Calculations on Pd₃SrAs₂ (space group C2/m, No. 12) with r²SCAN yield a DOS(EF) of 0.44 per eV per atom.
With r²SCAN, we obtain for Ga₅IrU (space group P4/mmm, No. 123) a DOS(EF) of 0.18 per eV per atom.
With r²SCAN, we obtain for Al₂AgZr (space group P4/mmm, No. 123) a DOS(EF) of 0.34 per eV per atom.
With r²SCAN, we obtain for CoSn2 (space group Fm-3m) a DOS(EF) of 0.56 per eV per atom.
Calculations on GaAu₃Mg₄ (space group P4/mmm, No. 123) with r²SCAN yield a DOS(EF) of 0.29 per eV per atom.
Calculations on ZnCu₆Mn (space group C2/m, No. 12) with r²SCAN yield a DOS(EF) of 0.28 per eV per atom.
With r²SCAN, we obtain for CrMo₃V₂ (space group Cmmm, No. 65) a DOS(EF) of 0.52 per eV per atom.
Calculations on Ga₂Zn₁₅Ba₂ (space group R3̄m, No. 166) with r²SCAN yield a DOS(EF) of 0.17 per eV per atom.
Calculations on Mn2Pt9Al (space group P4/mmm) with r²SCAN yield a DOS(EF) of 0.75 per eV per atom.
Calculations on Pt₂PdGe₄ (space group C2/m, No. 12) with r²SCAN yield a DOS(EF) of 0.30 per eV per atom.
Calculations on MnCoPt6 (space group C2/m) with r²SCAN yield a DOS(EF) of 0.88 per eV per atom.
With r2SCAN+rVV10, we obtain for In₂MgBa₂Sb₄ (space group C2/m, No. 12) a DOS(EF) of 0.22 per eV per atom.